Computed values

When Y2MnZnC (P4/mmm) is calculated with r²SCAN, the real part ε1 of the complex permittivity for 633 nm light is 4.7 and the imaginary part of the relative permittivity at 633 nm is 18.
When Ta6RhIr (Pm-3) is calculated with r²SCAN, the real part ε1 of the complex permittivity for 633 nm light is 4.6 and the imaginary part of the relative permittivity at 633 nm is 40.
We ran r²SCAN on TiFeNi2 (P4/mmm) and found that its real part ε1 of the complex permittivity for 633 nm light is 7.3 and its imaginary part of the relative permittivity at 633 nm is 43.
We ran r²SCAN on Ti4ZnPN2 (P-6m2) and found that its real part ε1 of the complex permittivity for 633 nm light is 2.9 and its imaginary part of the relative permittivity at 633 nm is 19.
When YSc2MgC (P4/mmm) is calculated with r²SCAN, the real part ε1 of the complex permittivity for 633 nm light is 6.3 and the imaginary part of the relative permittivity at 633 nm is 14.
We ran r²SCAN on Sc2Ru3Ga3 (Pmmm) and found that its real part ε1 of the complex permittivity for 633 nm light is 1.3 and its imaginary part of the relative permittivity at 633 nm is 22.
We ran r²SCAN on PdPt4InGe (P4/mmm) and found that its real part ε1 of the complex permittivity for 633 nm light is -3.7 and its imaginary part of the relative permittivity at 633 nm is 22.
We ran r²SCAN on ordered ZrSn0.5Ge0.5Te (P-4m2) and found that its real part ε1 of the complex permittivity for 633 nm light is 13 and its imaginary part of the relative permittivity at 633 nm is 18.
When BaMgPt2Si2 (P-3m1) is calculated with r²SCAN, the real part ε1 of the complex permittivity for 633 nm light is -2.2 and the imaginary part of the relative permittivity at 633 nm is 7.9.
We ran r2SCAN+rVV10 on La2RhTe (R-3m) and found that its real part ε1 of the complex permittivity for 633 nm light is 11 and its imaginary part of the relative permittivity at 633 nm is 6.8.
We ran r²SCAN on Sc3Ag4Sn4 (Immm) and found that its real part ε1 of the complex permittivity for 633 nm light is 5.5 and its imaginary part of the relative permittivity at 633 nm is 24.
We ran r²SCAN on Sc2AgGa2 (P4/mbm) and found that its real part ε1 of the complex permittivity for 633 nm light is -1.4 and its imaginary part of the relative permittivity at 633 nm is 18.
We ran r²SCAN on LaAgAl2Si (I4mm) and found that its real part ε1 of the complex permittivity for 633 nm light is 0.40 and its imaginary part of the relative permittivity at 633 nm is 22.
We ran r²SCAN on MoRh2Ir (Ama2) and found that its real part ε1 of the complex permittivity for 633 nm light is 9.2 and its imaginary part of the relative permittivity at 633 nm is 53.
When NbGa2 (Pnma) is calculated with r²SCAN, the real part ε1 of the complex permittivity for 633 nm light is 12 and the imaginary part of the relative permittivity at 633 nm is 22.
When Ti10GaSb6 (P-31m) is calculated with r²SCAN, the real part ε1 of the complex permittivity for 633 nm light is 0.16 and the imaginary part of the relative permittivity at 633 nm is 17.
When HfFe4P12 (Im-3) is calculated with r²SCAN, the real part ε1 of the complex permittivity for 633 nm light is 18 and the imaginary part of the relative permittivity at 633 nm is 16.
When BiSc6Se2S3 (C2/m) is calculated with r²SCAN, the real part ε1 of the complex permittivity for 633 nm light is -0.55 and the imaginary part of the relative permittivity at 633 nm is 9.9.
When Ti2Ir3Zn (P4/mmm) is calculated with r²SCAN, the real part ε1 of the complex permittivity for 633 nm light is 8.4 and the imaginary part of the relative permittivity at 633 nm is 23.
When Sr2Ga3 (Fdd2) is calculated with r²SCAN, the real part ε1 of the complex permittivity for 633 nm light is -5.6 and the imaginary part of the relative permittivity at 633 nm is 19.
When Y3NiAg2In3 (P-62m) is calculated with r²SCAN, the real part ε1 of the complex permittivity for 633 nm light is -0.46 and the imaginary part of the relative permittivity at 633 nm is 19.
We ran r²SCAN on LaPd3Ga4 (P4/mmm) and found that its real part ε1 of the complex permittivity for 633 nm light is -12 and its imaginary part of the relative permittivity at 633 nm is 13.
When AgSn2Se4 (Fd-3m) is calculated with r2SCAN+rVV10, the real part ε1 of the complex permittivity for 633 nm light is 8.3 and the imaginary part of the relative permittivity at 633 nm is 3.8.
When Ca2Pd3AgAl4 (P-4m2) is calculated with r²SCAN, the real part ε1 of the complex permittivity for 633 nm light is -13 and the imaginary part of the relative permittivity at 633 nm is 8.4.